Computed values

Q: What does rVV10 give for SnGeF4 in P21?
A: The mean interatomic distance between tin and its 4 nearest neighbouring atoms is 2.285 Å.

Task: estimate the PBE result for Zr₂SnGeSi₂N₈ in No. 6.
Answer: mean interatomic distance between tin and its 4 nearest neighbouring atoms 2.030 Å and mean interatomic distance between zirconium and its 4 nearest neighbouring atoms 2.073 Å

Task: estimate the r2SCAN result for SnSi3 in Fmm2.
Answer: mean interatomic distance between tin and its 4 nearest neighbouring atoms 2.591 Å

Q: What does PBE give for Mg3SnGe2Si2N8 in P1?
A: The mean interatomic distance between tin and its 4 nearest neighbouring atoms is 2.318 Å.

Task: estimate the PBEsol result for SnGe3F8 in C2.
Answer: mean interatomic distance between tin and its 4 nearest neighbouring atoms 2.260 Å and mean interatomic distance between germanium and its 4 nearest neighbouring atoms 2.065 Å

Task: estimate the PBE result for Sn2PbGe8Si3 in Cm.
Answer: mean interatomic distance between tin and its 4 nearest neighbouring atoms 2.716 Å and mean interatomic distance between lead and its 4 nearest neighbouring atoms 2.826 Å

Task: estimate the r2SCAN result for ordered Sn₀.₂₅Ge₀.₁₂₅Si₀.₆₂₅ in No. 38.
Answer: mean interatomic distance between tin and its 4 nearest neighbouring atoms 2.592 Å

Task: estimate the PBE result for Zn₂SnGeO₆ in No. 46.
Answer: mean interatomic distance between tin and its 4 nearest neighbouring atoms 1.960 Å

Q: What does PBE give for HfSnO₄ in No. 11?
A: The mean interatomic distance between tin and its 4 nearest neighbouring atoms is 2.085 Å.

Task: estimate the PBE result for SnZn2O3 in Cm.
Answer: mean interatomic distance between tin and its 4 nearest neighbouring atoms 2.340 Å

Q: What does PBEsol give for Sn3CSi8 in Cm?
A: The mean interatomic distance between tin and its 4 nearest neighbouring atoms is 2.576 Å and the mean interatomic distance between carbon and its 4 nearest neighbouring atoms is 2.019 Å.

Q: What does PBE give for MgSn₃Ge₂Si₂N₈ in No. 1?
A: The mean interatomic distance between tin and its 4 nearest neighbouring atoms is 2.430 Å.

Task: estimate the PBEsol result for ordered Sn₀.₅Si₀.₅O₂ in No. 4.
Answer: mean interatomic distance between tin and its 4 nearest neighbouring atoms 2.008 Å

Q: What does PBEsol give for ordered Sn₀.₃₇₅Ge₀.₃₇₅Si₀.₂₅ in No. 42?
A: The mean interatomic distance between tin and its 4 nearest neighbouring atoms is 2.616 Å.

Task: estimate the PBEsol result for Zn₄SnGeSi₂N₈ in No. 1.
Answer: mean interatomic distance between tin and its 4 nearest neighbouring atoms 2.032 Å

Q: What does PBEsol give for Ge2SnN4 in Pm?
A: The mean interatomic distance between tin and its 4 nearest neighbouring atoms is 2.013 Å.

Q: What does PBE give for SnGe₂Si₂₁ in No. 35?
A: The mean interatomic distance between tin and its 4 nearest neighbouring atoms is 2.577 Å.

Q: What does PBE give for Zn₂SnSiN₄ in No. 7?
A: The mean interatomic distance between tin and its 4 nearest neighbouring atoms is 2.078 Å.

Task: estimate the PBEsol result for Sn3GeSi2N8 in Pm.
Answer: mean interatomic distance between tin and its 4 nearest neighbouring atoms 2.024 Å

Task: estimate the PBEsol result for GeSnO4 in C2.
Answer: mean interatomic distance between tin and its 4 nearest neighbouring atoms 1.950 Å

Task: estimate the PBE result for TiSn₂O₆ in No. 21.
Answer: mean interatomic distance between tin and its 4 nearest neighbouring atoms 1.954 Å

Q: What does PBEsol give for Mg₂Sn₅GeO₈ in No. 6?
A: The mean interatomic distance between tin and its 4 nearest neighbouring atoms is 2.236 Å and the mean interatomic distance between germanium and its 4 nearest neighbouring atoms is 2.079 Å.

Task: estimate the PBEsol result for HfSnGeSiO₈ in No. 5.
Answer: mean interatomic distance between tin and its 4 nearest neighbouring atoms 1.940 Å and mean interatomic distance between hafnium and its 4 nearest neighbouring atoms 1.934 Å

Q: What does PBEsol give for ordered Si₀.₅Sn₀.₂₅Ge₀.₂₅ in No. 11?
A: The mean interatomic distance between tin and its 4 nearest neighbouring atoms is 2.583 Å and the mean interatomic distance between germanium and its 4 nearest neighbouring atoms is 2.452 Å.

Task: estimate the PBEsol result for Sn₂GeSi₃N₈ in No. 6.
Answer: mean interatomic distance between tin and its 4 nearest neighbouring atoms 2.005 Å

Q: What does PBE give for SnGeSi₄O₁₂ in No. 5?
A: The mean interatomic distance between tin and its 4 nearest neighbouring atoms is 1.945 Å and the mean interatomic distance between germanium and its 4 nearest neighbouring atoms is 1.760 Å.

Task: estimate the PBE result for HfZrSn₂O₈ in No. 16.
Answer: mean interatomic distance between tin and its 4 nearest neighbouring atoms 2.021 Å